GdVO4 in I41/a by r²SCAN -> m$_{e}$* (∥ ab) 2.7 m₀, c-axis electron effective mass 28 m₀
AlZnCe$_{3}$S$_{7}$ in P6$_{3}$, hexagonal by r²SCAN -> c-axis electron effective mass 12 m₀